First-principles data

At the DFT (r2SCAN) level, GeSiC (Imm2) (+1.5% uniaxial strain along [100]) shows a volume per atom of 14 Å3/atom.